Simulation summary

- reaction SiH₄* + F* → SiH₃* + HF* on Si-terminated Mo₃Si(110): r²SCAN+rVV10//rev-vdW-DF2 (remark: not checked against measurements) ΔE of reaction with adsorbates at infinite separation 1.15 eV
- reaction Rh(EtCp)(cod)* → Rh(cyclo[CH2CH2CHCHCH2CHCHCH])(EtCp)* + H* on Rh(211), cod: 1,5-cyclooctadiene: optB88-vdW//rev-vdW-DF2 (remark: this method puts whole depositions too far uphill) ΔE of reaction with adsorbates at infinite separation -1.02 eV
- amorphous SiO₂ with a methylated surface, used as a model of SiOCH, having 2.8 Si-CH₃ and 1.4 OH per square nanometer, reaction [C5H9O2]* + Ru(tmm)(CO)3 → [C5H9O2]Ru(tmm)(CO)2* + CO (Ru(tmm)(CO)3 = tricarbonyl(trimethylenemethane)ruthenium) at a full inhibitor layer of pivalic acid (bound by tBuCOOH + OH* → C5H9O2* + H2O; 0.7 per nm²), 1.45 nm² cell: r²SCAN+rVV10 (remark: not checked against measurements; one patch of a glass that a learned potential made; the slab may have a lower form) ΔE, separated reactants → adsorbed products 1.39 eV, energy of the separated products relative to the separated reactants 1.40 eV
- loss of iodine to the surface, cyclo[CH(SiI₃)CHCHCHCH]* → cyclo[CH(SiI₂)CHCHCHCH]* + I*, on Si-terminated C54-TiSi₂(111): optB88-vdW//rev-vdW-DF2 (remark: not checked against measurements) ΔE of reaction with adsorbates at infinite separation -0.92 eV
- *RuHOF₃ + *H → *RuOF₃ + *H₂ on Ru(0001): r²SCAN+rVV10//rev-vdW-DF2 (remark: this method puts whole depositions too far uphill) ΔE of reaction with adsorbates at infinite separation 0.23 eV
- cleavage of the Al–CH₃CH(CH₂)CH₃ bond in adsorbed Al(CH₃CH(CH₂)CH₃)Cl₂, yielding AlCl₂* + CH₃CH(CH₂)CH₃*, on Al/Ir-terminated IrAl(110): optB88-vdW//rev-vdW-DF2 (remark: this method puts whole depositions too far uphill) ΔE of reaction with adsorbates at infinite separation -0.14 eV
- H/Si(100)-(2×1) at one H per dimer atom, reaction Si-H* + GeH4 → Si-GeH3* + H2, 1.18 nm² cell: ωB97M-V//r²SCAN+rVV10 (remark: not checked against measurements) reaction energy (from the separated reactants to the separated products, with the product in its lowest form found) -0.25 eV
- elementary step CH₂CHCHC* + * → CHCHCHC* + H* on Mo(110): r²SCAN+rVV10//rev-vdW-DF2 (remark: not checked against measurements) ΔE of reaction with adsorbates at infinite separation -0.69 eV